Simulation summary

## (101) twin boundary of monoclinic HfO$_2$
DFT-PBEsol results
remark: from thin grains and few k-points, so it can be tenths of an eV off
computed electronic band gap: 4.19 eV

## free-standing monolayer BiOCl
dielectric-dependent range-separated hybrid r²SCAN results
computed electronic band gap: 4.93 eV

## Ge (Fd-3m), in shear on (001) along [100], other stresses relaxed
HSE06 on r²SCAN geometries results
remark: on a coarse k-mesh that may miss the band edges
bandgap at the r2SCAN peak stress: 0.00 eV

## SiC (P6$_3$mc), decohesion between adjacent (0001) planes, 4H polytype, cut between atomic planes 1.89 Å apart, with Si outermost on one side and C on the other
DFT-r2SCAN results
remark: may depend on the slab's thickness; on a k-mesh that may miss the band edges
computed bandgap after rigid cleavage with the two halves far apart: 0.14 eV

## BaF$_2$ (Fm-3m), decohesion between adjacent (211) planes, fluorite-type structure, cut between atomic planes 1.26 Å apart, with Ba and F outermost on both sides
DFT-r2SCAN results
remark: on a k-mesh that may miss the band edges
computed E$_g$ (rigid opening δ = 0.15 Å): 7.32 eV
computed E$_g$ (rigid opening δ = 0.3 Å): 7.17 eV
computed E$_g$ (rigid opening δ = 0.45 Å): 7.00 eV
computed E$_g$ (rigid opening δ = 0.6 Å): 6.79 eV
computed E$_g$ (rigid opening δ = 0.67 Å): 6.70 eV
computed E$_g$ (rigid opening δ = 0.8 Å): 6.51 eV

## Ga$_2$O$_3$ (C2/m), β-gallia-type structure, axes b < c < a, β = 104°, in shear on (001) along [010], other stresses relaxed
DFT-r2SCAN results
remark: on a coarse k-mesh that may miss the band edges
bandgap at the r2SCAN peak stress: 2.94 eV

## InP (F-43m), under a constant hydrostatic pressure of 8 GPa, in tension along [111], other stresses relaxed, stress and strain counted from the hydrostatic state
DFT-r2SCAN results
remark: on a coarse k-mesh that may miss the band edges
bandgap at the r2SCAN peak stress: 0.00 eV

## Σ9 (114)[1-10] symmetric tilt grain boundary in diamond-cubic Si
DFT-r2SCAN results
remark: from thin grains and few k-points, so it can be tenths of an eV off; a lower structure may exist; may depend on the cell's size
computed electronic band gap: 1.18 eV

## ZnO (P63mc), wurtzite structure, in tension along [0001], other stresses relaxed
HSE06 on r²SCAN geometries results
remark: on a coarse k-mesh that may miss the band edges
bandgap at the r2SCAN peak stress: 1.65 eV

## free-standing monolayer GeSe (puckered)
G0W0@r²SCAN results
computed electronic band gap: 2.65 eV

## MgO (Fm-3m), in tension along [111], other stresses relaxed
DFT-r2SCAN results
remark: on a k-mesh that may miss the band edges
computed energy gap E$_g$ at tensile strain ε = 12.5%: 4.06 eV
computed energy gap E$_g$ at tensile strain ε = 15%: 3.67 eV

## C (Fd-3m), in compression along [111], other stresses relaxed
DFT-r2SCAN results
remark: on a k-mesh that may miss the band edges
computed E$_{gap}$ (compressive strain = 28.5%): 0.00 eV
computed E$_{gap}$ (compressive strain = 29%): 0.00 eV
computed E$_{gap}$ (compressive strain = 30%): 0.00 eV

## NiSi (Pnma), free-standing 0.42 nm diameter [100] nanowire, 6 atoms per repeat, as Ni3Si3
PBEsol on rescaled r²SCAN geometries results
remark: partly reconstructed from the ideal cut
computed band gap energy E$_g$: 0.23 eV
observed: undoped NiSi (Pnma): band gap 0 eV (metallic, no gap)

## AlN (P6$_3$mc), wurtzite structure, in uniaxial strain normal to (0001), lateral lattice held
HSE06 on r²SCAN geometries results
remark: on a coarse k-mesh that may miss the band edges
bandgap at the r2SCAN peak stress: 3.80 eV

## (212) twin boundary in rutile SnO2
DFT-HSE06 results
remark: from thin grains and few k-points, so it can be tenths of an eV off; the two grains' band edges are offset, which narrows the gap
computed electronic band gap: 2.77 eV
highest occupied level vs. bulk VBM: -0.05 eV
lowest unoccupied state relative to the bulk CB minimum: -0.03 eV

## PbTe (Fm-3m), decohesion between adjacent (110) planes, cut between atomic planes 2.31 Å apart, with Pb and Te outermost on both sides
DFT-r2SCAN results
remark: on a k-mesh that may miss the band edges
computed E$_g$ (rigid opening δ = 1.05 Å): 0.84 eV
computed E$_g$ (rigid opening δ = 1.4 Å): 0.74 eV
computed E$_g$ (rigid opening δ = 1.9 Å): 0.65 eV
computed E$_g$ (rigid opening δ = 2.6 Å): 0.59 eV
computed E$_g$ (rigid opening δ = 3.6 Å): 0.57 eV